DFT results

Crystal	Space group	Case	Theory	Remark	Result	experiment
PdInF6	P-1	+2.4% uniaxial strain along [100]	PBEsol+DMFT	-	largest local d moment surviving at long times in the paramagnet 0.892 μB; highest instantaneous on-site magnetic moment of the d electrons 1.151 μB	-
Zn5MgS4Se2	P3m1	under 3 GPa	hybrid DFT (HSE06)	-	volume change -4.225 %	-
cesium manganese chloride	Pm-3m	-	DFT-PBEsol	-	theoretical Eg 2.43 eV	-
Al6Ru2Ta	Fmmm	-	PET-OMat-S (machine-learned potential)	-	wavenumber of the lowest-lying optical phonon at the Brillouin zone centre (negative if imaginary) -48.42 cm^-1	-
Na2KCsTe2	I-4m2	-	rSCAN	doubtful: it includes the strain energy of another functional's geometry	E − E(P4mm ordering) -4.319 meV per atom	-
GaBrI2	P-1	under 4 GPa	HSE06+D3	-	a 6.625 Å; b 6.783 Å; c-axis lattice parameter 7.385 Å; density 5.349 g/cc; average nearest-neighbor distance 2.404 Å; average Ga-site bond length (4 nearest neighbors) 2.495 Å	-
M-type lutetium tantalate	C2/c	-	hybrid DFT (HSE06)	-	theoretical Eg 5.67 eV	-
Li13Pd2	P-1	-	DFT-PBEsol	-	density of states within about 0.4 eV of the Fermi energy 0.373 states/eV per atom	-
SnGa2Te	I-42d	uniaxial strain ε = -1.5% along [100]	DFT-PBEsol	-	elastic strain energy 0.836 meV per atom; uniaxial tensile stress (negative in compression) -0.552 GPa	-
rhombohedral KO3I	-	-	hybrid DFT (HSE06)	-	theoretical Eg 3.57 eV	KO3I (P1): optical gap 4.02 eV (single crystal, 298 K, optical absorption edge)
Zn5Ag	Cmmm	(001)-plane biaxial strain: +1.2%	N12	-	density of states within about 0.2 eV of the Fermi energy 0.290 states/eV per atom	-
Sc4Se3Te3	R-3m	(0001)-plane biaxial strain: -1.5%	HSE06+D3	-	theoretical Eg 0.87 eV	-
Au2LaSi2	P4/nmm	-	PET-OMat-S (machine-learned potential)	-	wavenumber of the lowest-lying optical phonon at the Brillouin zone centre (negative if imaginary) 50.93 cm^-1	-
Ga4Zn3PtSr2	P-4m2	-	hybrid DFT (HSE06)	-	E_f -0.47 eV per atom	-
moganite (silica)	C2/c	(010)-plane biaxial strain: +1.6%	LAK	-	theoretical Eg 6.30 eV	unstrained SiO2 (phase not stated): band gap 9.0 eV (indirect)
Cd4Mn6TeS3Se6	Pm	spins alternating (010) planes	HLE17	-	largest on-site spin moment 4.487 μB	-
CsAgAu2Se2	C2/c	-	DFT (r2SCAN)	doubtful	electron band mass 0.41 m_0	-
C6H10Se6	C2	under 6 GPa	r2SCAN+D4	-	electron band mass 1.13 m_0	-
ZnCu2SiS2Se2	P1	-	PET-OMat-S (machine-learned potential)	-	wavenumber of the lowest-lying optical phonon at the Brillouin zone centre (negative if imaginary) 63.61 cm^-1	-
Sn2AuNi3Sb	Cm	ε_biax = +3% in the (001) plane, all other strains zero	DFT (r2SCAN)	-	density of states within about 0.2 eV of the Fermi energy 0.478 states/eV per atom; elastic strain energy 22.05 meV per atom; ⟨σ∥⟩ (tension positive) 6.229 GPa	-
HgCu2GeS4	Pmn2_1	under 12 GPa	hybrid DFT (HSE06)	-	photon energy at which the absorption coefficient reaches 10 μm⁻¹ 3.366 eV; reflectance at 589 nm 22.63 %; real refractive index (589 nm) 2.804; optical extinction coefficient at a wavelength of 589 nm 0.157; real refractive index (193 nm) 2.553; optical extinction coefficient at a wavelength of 193 nm 1.667	-
Cu4Ni5Co	P4/mmm	-	SCAN+rVV10	-	theoretical Eg 0.00 eV	-
TaNb3Co8Al4	Pm-3m	-	PBEsol+DMFT	-	largest local d moment surviving at long times in the paramagnet 0.531 μB; highest instantaneous on-site magnetic moment of the d electrons 1.704 μB; ratio of the quasiparticle effective mass to the band mass 1.980	-
Zn4MgSSe4	R3m	-	vdW-DF-C09	-	theoretical minimum direct band gap 1.585 eV	-
C7H3F2Bi	P2_1/m	-	DFT (LDA)	doubtful: it includes the strain energy of another functional's geometry	E_f -0.08 eV per atom	-
BTe3O3F15	P63/m	+3% biaxial strain in the (0001) plane	HSE06+D3	-	theoretical minimum direct band gap 6.472 eV; elastic strain energy 0.854 meV per atom; ⟨σ∥⟩ (tension positive) 0.840 GPa	-
Ga2MnV3C2	P3m1	-	SCAN	-	density of states within about 0.4 eV of the Fermi energy 0.455 states/eV per atom; spin polarization near the Fermi level -19.47 %; largest on-site spin moment 2.853 μB	-
kesterite ZnCu2GeTe4	-	uniaxial strain ε = +1.5% along [001]	DFT (r2SCAN)	-	elastic strain energy 0.898 meV per atom; uniaxial tensile stress (negative in compression) 0.710 GPa	-
InCuS	R-3m	-	vdW-DF-cx	doubtful: the k-mesh, or the interpolation on it, may be too coarse	density of states within about 0.4 eV of the Fermi energy 0.360 states/eV per atom	-
LuYSrF8	C2/c	-	DFT-PBEsol	-	E_f -4.05 eV per atom	-
La4O3	I4/mmm	-	DFT-PBEsol	-	E_f -2.52 eV per atom	-
AgLiSc2S4	Ima2	-	MS2	doubtful: it includes the strain energy of another functional's geometry	E_f -1.56 eV per atom	-